DFT results

crystal	space group	theory	lowest optical phonon at the zone centre (negative if imaginary) [cm⁻¹]
Nb4AlSiC2	P-6m2	PBEsol	96.31